DFT results

According to r2SCAN+rVV10, Ca2InGaTe5 (space group Cmc2_1) has an energy separation ΔE to the next valence band of 0.00 eV.